Compound & Symmetry & Case & Theory & Remark & Result \\
\hline
rutile TiO2 with 1 Al for Ti and 1 Ta for Ti in 16 formula units & - & lowest arrangement found, stress-free, space group Fmmm, the ideal rutile cell's axes a ≤ b & PBEsol on r2SCAN+rVV10 geometries & this method missed its lab check & optical permittivity along a 6.96; optical permittivity along b 6.96; optical permittivity along c 8.27 \\
single Al adatom on the bare W termination of WC(0001) & - & unreacted with the surface & r2SCAN+rVV10 & this method missed its lab check & binding energy against the free atom (positive if bound) 3.40 eV \\
the reaction CH3* → CH2* + H* on Al/Sc-terminated Al3Sc(111) & - & - & RPBE//rev-vdW-DF2 & not checked against measurements & reaction energy (each species adsorbed separately) -0.17 eV \\
TiSi$_{2}$(001) (Strukturbericht C54, clean surface) & - & surface Si atom (bonded to 3 Si and 3 Ti, and to O and Ru of the adsorbate; 0.3 Å below the adsorbate-free surface's top heavy atom) beside reacted RuO4 (split into O3Ru (on Si and Ti) and O (on Si and Ti)), coverage 0.64 per nm² & PBEsol ΔSCF on r2SCAN+rVV10 geometries & its lab check passed, but had no case like this; the thin slab distorts; the surface is metastable, as it has a lower form; other products may be lower & core-level Si 2p3/2 binding energy (from the Fermi level, calibrated to one measured line) 100.05 eV; core-level Si 2p3/2 binding-energy shift (relative to the substrate's own line) 0.90 eV \\
Si(100)-(2×1) saturated with coadsorbed NH$_{2}$ and H (one of each per dimer, NH$_{2}$ in a same-side arrangement along the row) & - & etch step (*Si)2(*SiH)Si(NH2) + HF(g) → (*Si)(*SiH)SiF(NH2) + *SiH (HF breaking the Si-Si back bond), 1.18 nm² cell & transition-state theory on HSE06-D3(BJ)//r2SCAN+rVV10 with a ωB97M-V cluster correction & r2SCAN+rVV10 missed its lab check on barriers & log10 of the rate of crossing the barrier in s⁻¹ (from the gas at 1 Torr, per free site, 250 °C) -7.9; log10 of the rate of crossing the barrier in s⁻¹ (from the gas at 1 Torr, per free site, 600 °C) -3.4; log10 of the rate constant of crossing the barrier in s⁻¹ (from the adsorbed state, 25 °C) -16.9; log10 of the rate constant of crossing the barrier in s⁻¹ (from the adsorbed state, 250 °C) -3.9; log10 of the rate constant of crossing the barrier in s⁻¹ (from the adsorbed state, 600 °C) 3.1 \\
β-Si$_{3}$N$_{4}$(0001) termination carrying 6.0 NH$_{2}$ + 6.0 NH per nm² & - & O atom (in C5MoO5; bonded to C; 2.7 Å above the adsorbate-free surface's top heavy atom; one of 4 alike) of the adsorbed product of the step Mo(CO)6 → Mo(CO)5* + CO, coverage 0.67 per nm² & r2SCAN+rVV10 & the product may have lower forms & bond length O-C 1.15 Å \\
osmium & P6$_{3}$/mmc, No. 194 & freestanding (0001) thin film (t = 1.08 nm), 5 atomic layers, 300 K, current along [1-100] & PBEsol on rescaled r2SCAN geometries & not checked against measurements & ballistic conductance per width (Fermi level shifted by -0.2 eV) 19.7 G₀/nm; ballistic conductance per width (Fermi level shifted by -0.1 eV) 20.5 G₀/nm; ballistic conductance per width (Fermi level shifted by +0.1 eV) 22.2 G₀/nm; ballistic conductance per width (Fermi level shifted by +0.2 eV) 22.1 G₀/nm \\
elementary step Co(cyclo[C(CHCH$_{3}$)CHCHCHCH])* → Co* + cyclo[C(CHCH$_{3}$)CHCHCHCH]* over CoAl(110) with mixed Al/Co termination & - & - & optB88-vdW//rev-vdW-DF2 & the same calculation in rev-vdW-DF2 missed its lab check; the program warned about an electronic state; the barrier may be far too high, as the path may not begin at the reactant's lowest pose & activation barrier from the adsorbed reactant 0.88 eV \\
gas-phase dissociative electron attachment e⁻ + SiMeBr3 → SiMeBr2⁻ + Br & - & - & PBE0-D3(BJ)//ωB97X-D3(BJ) & not checked against measurements & thermochemical threshold energy at 0 K 1.62 eV \\
TiN(001)/monoclinic ZrO$_{2}$(010)/TiN(001) capacitor with excess oxygen (5.5 atoms/nm²) & - & added O atom (bonded to 5 Ti at 2.05 to 2.24 Å; 2.4 Å into the electrode from the electrode's outer plane) at interstitial O (2.4 Å into the electrode from the electrode's outer plane) in a stack & LAK ΔSCF on r2SCAN geometries & atoms' shifts narrowly missed their lab check; one small model of the interface; includes a wider rearrangement of the stack; atoms move off their sites; the shift's zero is unsure by a few tenths of an eV; includes this model's interface dipole & core-level O 1s binding-energy shift (relative to the mean line 3 to 5.5 Å from the metal in the monoclinic ZrO2(010) without the defect) 0.24 eV \\
charge-compensated Sr-doped tetragonal Hf$_{0.5}$Zr$_{0.5}$O$_{2}$ (P42/nmc) with Sr on 3.12% of cation sites and vacancies on 1.56% of O sites & - & clamped to the polar phase's (111) plane at -2% biaxial strain, in its own lowest orientation, one quasi-random Zr16Hf15SrO63 cell & LDA & not checked against measurements; the tetragonal cell is distorted, and is tetragonal only on average & mean optical permittivity 5.30 \\
aqueous half-reaction [MoO3Cl]⁻ + 2 H2O + H⁺ + e⁻ ⇌ [MoOCl(OH)3(H2O)]⁻ & - & - & ωB97M-V/SMD//B3LYP-D4 with 12 explicit outer waters & the method's mean absolute error on like measurements is 0.19 V & standard reduction potential vs SHE 0.44 V \\
surface reaction cyclo[CH(O)CHCHCHCH](ads) → cyclo[CCHCH(O)CHCH](ads) + H(ads) on Ir(211) & - & - & r2SCAN+rVV10//rev-vdW-DF2 & not checked against measurements & reaction energy (each species adsorbed separately) 0.39 eV \\
polar orthorhombic Hf$_{0.5}$Zr$_{0.5}$O$_{2}$ whose cation sites are 3.12% Gd and 3.12% Ga, with 1.56% of the O sites vacant to compensate & - & stress-free, one quasi-random Hf15Zr15GdGaO63 cell, uniform polarization reversal through the tetragonal structure & r2SCAN+rVV10 & not checked against measurements & switching barrier 38.9 meV per formula unit; energy of the reversed state relative to the start, with the dopants left in place 21.0 meV per formula unit; spontaneous polarization (half the charge switched along c) 47.5 μC/cm² \\
a-InGaZnO$_{4}$ obtained at a quenching rate of 270 K ps⁻¹ & - & O atom (bonded to 2 In and 1 Zn; 3.16 Å from the defect) at an O vacancy (charge 0; the missing O was bonded to 2 In and 1 Ga; nearest metals In at 1.7 Å, In at 2.1 Å, Ga at 2.4 Å, Ga at 3.1 Å and Ga at 3.4 Å) & r²SCAN & not checked against measurements; a learned potential made the glass; the structure isn't a minimum in HSE06; with the core hole its sign may differ & initial-state O 1s binding-energy shift (relative to its element's mean in the defect-free film) -0.76 eV; initial-state O 1s binding-energy shift (relative to the same atom without the defect) -0.25 eV \\
Zn-Hf co-doped wurtzite AlN with 16.7% Zn and 16.7% Hf on the cation sites & - & (0001) film at -2% biaxial strain, one quasi-random Al32Zn8Hf8N48 cell & r2SCAN+rVV10 & this method missed its lab check & electromechanical coupling kt² 7.4 % \\
elementary step *AlF → *Al + *F on Mo(111) & - & - & rev-vdW-DF2 & this method puts whole depositions too far uphill & reaction energy (each species adsorbed separately) 0.18 eV \\
amorphous Al2O3 with 7.2 OH per nm² & - & reaction CoCp(CO)2 → Co(CO)2* + C5H5* (CoCp(CO)2 = dicarbonyl(cyclopentadienyl)cobalt), 1.11 nm² cell & optB88-vdW//r2SCAN+rVV10 & not checked against measurements; one patch of a glass that a learned potential made; other bonds change too; the product is barely a minimum; the slab has a lower form & reaction energy (from the separated reactants to the adsorbed products) 1.23 eV \\
process e⁻ + AlCl2(OH2) → AlCl(OH2)⁻ + Cl (DEA, gas phase, product anion as loosely associated fragments) & - & - & ωB97M-V//ωB97X-D3(BJ) & not checked against measurements & thermochemical threshold energy at 0 K 3.26 eV \\
quartz (silica) & P3$_{2}$21, No. 154 & H$_\text{i}$-Hf$_\text{Si}$ associate, net spin 1 μB at charge 0 and 0 μB at charge -1, in a metastable form at charge 0 & HISS & one charge is never the lowest (negative U); such values missed their lab check & relaxation energy (charge 0, from the geometry of charge -1) 2.34 eV; relaxation energy (charge -1, from the geometry of charge 0) 3.32 eV \\
4H-silicon carbide & P6$_{3}$mc, No. 186 & Ta$_\text{i}$ defect, 4H polytype, charge +3, atom: Ta with 6 C at 1.93 to 2.64 Å and 5 Si at 2.27 to 2.50 Å, part of the defect & r2SCAN ΔSCF & such values missed their lab check, which had only other elements; the frozen core may make Ta's shifts 10 to 20% too large & core-level Ta 4f binding-energy shift (relative to Ta on Si's site at charge +1) -0.43 eV; initial-state part of the Ta 4f shift (relative to Ta on Si's site at charge +1) -0.30 eV; final-state (screening) part of the Ta 4f shift (relative to Ta on Si's site at charge +1) -0.13 eV \\
polar orthorhombic (Pca21) HfO2 with Al on 3.12% of the cation sites and Ta on 3.12% of the cation sites & - & stress-free, one quasi-random Hf30AlTaO64 cell, uniform polarization reversal with oxygen crossing the cation planes, through Pbcm & HSE06 on r2SCAN+rVV10 geometries & - & calculated band gap (at the transition state) 5.38 eV \\
gas-phase ion-pair formation e⁻ + Ti(vinyl)(OMe)3 → Ti(OMe)3⁺ + C2H3⁻ + e⁻ & - & - & ωB97M-V//ωB97X-D3(BJ) & not checked against measurements & thermochemical threshold energy at 0 K 8.73 eV \\
wz-GaN with a cation-site La concentration of 33.3% & - & (0001) film at +1% biaxial strain, one quasi-random Ga32La16N48 cell & LDA & not checked against measurements & static permittivity perpendicular to c (at fixed strain) 18.12; static permittivity along c (at fixed strain) 21.03 \\
hydroxylated m-ZrO$_{2}$($\bar{1}$11) surface (4.5 bridging OH/nm²) & - & tetrakis(dimethylamido)hafnium adsorbed on a full inhibitor layer of butylphosphonic acid (bound by BuPO3H2 + OH* → PC4H10O3* + H2O; 4.5 per nm²), less one molecule per cell,, 1.33 nm² cell, gas at 10 Pa & transition-state theory on optB88-vdW//r2SCAN+rVV10 & not checked against measurements; the reference layer relaxed to a lower form; with estimated vibrations & log10 of the equilibrium fractional coverage by the intact molecule, ignoring reactions (250 °C) -5.0 \\
wurtzite GaN & P63mc & Sb on N's site, charge 0 & r²SCAN & - & Bader charge of Ga (mean over 4 atoms 2.4 Å from the defect's centre) 1.33 e; Bader charge of Ga (one atom 3.2 Å from the defect's centre) 1.62 e; Bader charge of N (mean over 9 atoms 3.3 Å from the defect's centre) -1.60 e; Bader charge of N (one atom 3.4 Å from the defect's centre) -1.60 e; Bader charge of N (one atom 5.1 Å from the defect's centre) -1.63 e \\
Ge(001)-2x1 with a chemisorbed H layer & - & gain peak (mostly the Ge-H stretch of GeH bonded to two Ge) in the infrared difference spectrum (after less before, reacting groups only, field normal to the surface, 20 cm-1 line width) of the step H* + H* → H2(g) (with both atoms from the first of two neighbouring top atoms that aren't dimerised (GeH-H and GeH-H); each site atom also has an outer H), 2.6 nm² cell & r2SCAN+rVV10 & the product may have lower forms & harmonic wavenumber 2056 cm-1 \\
scandium digermanide & Cmcm, No. 63 & r2SCAN structure, axes c < a < b & HSE06 + Boltzmann transport with a constant relaxation time & the same calculation in r2SCAN missed its lab check on Hall coefficients for a constant mean free path; a component's sign depends on the scattering that is assumed; so anisotropic that a polycrystal's value can lie far from the mean & ordinary weak-field Hall coefficient at 295 K (negative if electron-like) (field along a) 0.284 ×10⁻¹⁰ m³/C; ordinary weak-field Hall coefficient at 295 K (negative if electron-like) (field along b) -0.248 ×10⁻¹⁰ m³/C; ordinary weak-field Hall coefficient at 295 K (negative if electron-like) (field along c) 1.48 ×10⁻¹⁰ m³/C; ordinary weak-field Hall coefficient at 295 K (negative if electron-like) (averaged over directions) 0.507 ×10⁻¹⁰ m³/C \\
hafnium nitride & Fm$\bar{3}$m, No. 225 & vacancies created by randomly removing Hf atoms, 12.0 per 100 lattice sites, or 24% of the Hf sites, atoms at rest, averaged over directions & r2SCAN + Kubo-Greenwood on PBEsol geometries & not checked against measurements; over 15% unsure, as the sampled cells differ; the cells have too few levels near the Fermi level for a sure extrapolation; the true value may be far higher, owing to localization; it may even be an insulator & residual resistivity 1940 μΩ cm; residual resistivity per defect concentration 160 μΩ cm per % of sites \\
reaction Al(iPr-amd)I2* → AlI2* + iPr-amd* on Al-terminated θ-CuAl2(001) & - & iPr-amd: N,N'-diisopropylacetamidinate & rev-vdW-DF2 & this method puts whole depositions too far uphill & reaction energy (each species adsorbed separately) -0.38 eV \\
amorphous multicomponent oxide with In, Ga and Zn cations in a mole ratio of 1:1:4 & - & O atom (bonded to 1 In, 1 Ga and 1 Zn; 3.70 Å from the defect) at an O vacancy holding two H (charge 0; as two H on metals; the missing O was bonded to 1 Ga and 2 Zn; nearest metals Zn at 1.8 Å, Zn at 1.9 Å, Ga at 2.4 Å, Zn at 3.3 Å and Ga at 3.3 Å) & r²SCAN & such values missed their lab check; a learned potential made the glass & quadrupole coupling C_Q of ¹⁷O 5.04 MHz; field-gradient asymmetry η 0.33 \\
clean (100) surface of TiN & - & reaction Ru(dmbd)(CO)3 → Ru(dmbd)(CO)2* + CO* (Ru(dmbd)(CO)3 = tricarbonyl(2,3-dimethylbutadiene)ruthenium) at a full inhibitor layer of 3-hexyne (bound by hexyne → C6H9* + ½ H2; 2.8 per nm²), 1.78 nm² cell & optB88-vdW//r2SCAN+rVV10 & not checked against measurements; its electronic state is in doubt & reaction energy (from the separated reactants to the adsorbed products) 0.51 eV \\